Ag₂InH₅ (silver indium hydride) (Cmcm)
functional: DFT-PBEsol
heat of formation: 0.3 eV per atom

intermetallic NbRuCu₄ (F-43m)
functional: BLYP
heat of formation: 0.0 eV per atom

Hf2W (C2/m)
functional: DFT-PBEsol
heat of formation: 0.1 eV per atom

TaCuTe₅ (tantalum copper telluride) (Cmcm)
functional: DFT (LDA)
heat of formation: -0.1 eV per atom

Eu₂BiSb₂ (europium bismuth antimonide) (Immm)
functional: PET-OMat-S (machine-learned potential)
heat of formation: -0.8 eV per atom

Pb2CdS2Se (Imm2)
functional: DFT-HSE06
heat of formation: -0.6 eV per atom

HfZrNbSb (I4/mmm)
functional: SOGGA
heat of formation: -0.4 eV per atom

Pb₃SnSe₄ (lead tin selenide) (R-3m)
functional: DFT-PBEsol
heat of formation: -0.5 eV per atom